## Ge7S2Se4Te (space group Cm), neutral V_S (site 1 of 2), 42-atom supercell
HSEsol results
calculated widest gap near the Fermi level: 0.246 eV
calculated gap between filled and empty levels: 0.246 eV